MS1 predicts that monoclinic Cu4CoSn2S7 (C2) (remark: not the ground state) has a maximum site-projected spin moment of 2.356 μB.
DFT-HSE06 gives TiMn2S6 (C2/m) a maximum site-projected spin moment of 3.363 μB.
DFT-HSE06 predicts that P substituting for S (site 1 of 2) in monoclinic Sc2S3 (C2/c) (1 in 30) (remark: doubtful: two programs disagree under PBEsol) has a maximum site-projected spin moment of 0.535 μB.
DFT-PBEsol predicts that Mn substituting for Mg in tetragonal MgTa2O6 (P42/mnm) (1 in 4) (remark: doubtful: differences from other cells or methods may come from unequal k-meshes, smearings or other settings) has a maximum site-projected spin moment of 4.107 μB.
DFT-HSE06 predicts that a neutral O vacancy (next to 2 Fe) in cubic LiSr4Fe3O12 (Im-3m) (40-atom cell) has a maximum site-projected spin moment of 3.048 μB.
DFT-PBEsol predicts that W substituting for Cu (site 2 of 2) in tetragonal Cu2ZnGeTe4 (I-4) (1 in 8) has a maximum site-projected spin moment of 0.629 μB.
DFT-HSE06 gives a neutral F interstitial in triclinic CsSnGaF6 (P1) (27-atom cell) (remark: doubtful: differences from other cells or methods may come from unequal k-meshes, smearings or other settings) a maximum site-projected spin moment of 0.221 μB.
DFT-r2SCAN predicts that monoclinic RaCuB2O5 (C2) has a maximum site-projected spin moment of 0.678 μB.
DFT-r2SCAN predicts that As substituting for O (1-fold site) in α-V2O5 (Pmmn) (1 in 20) (remark: doubtful) has a maximum site-projected spin moment of 0.964 μB.
TM gives monoclinic Sr4CrFeO6 (C2/m) (remark: not the ground state; doubtful: the run may have ended in a false, metastable or unconverged electronic or spin state) a maximum site-projected spin moment of 3.275 μB.
DFT-PBEsol gives FeBi2F8 (C2/m) a maximum site-projected spin moment of 3.427 μB.
DFT-r2SCAN predicts that monoclinic Mg5VO6 (C2/m) has a maximum site-projected spin moment of 2.374 μB.
DFT-PBEsol gives Ba2ScFeO6 (Fm-3m) (remark: not the ground state) a maximum site-projected spin moment of 2.180 μB.
EV93 gives monoclinic KCeSiS4 (P21) a maximum site-projected spin moment of 0.988 μB.
PBE0 gives a neutral P-on-In antisite (site 2 of 6) in In6N4PAs (P3m1) (36-atom cell) a maximum site-projected spin moment of 0.000 μB.
DFT-PBEsol gives the (11-20) surface of InCdTiCl6 (P312) (6.6 Å film) a maximum site-projected spin moment of 0.747 μB.